Simulation summary

According to GGA-PBEsol, ZnCd5SnO8 (space group Immm) (remark: doubtful: the cell and its end members may not have kept one structure) has a ΔE_mix vs. Fm3̄m Cd₆SnO₈ and Fm3̄m Zn₆SnO₈ of 19.41 meV atom⁻¹.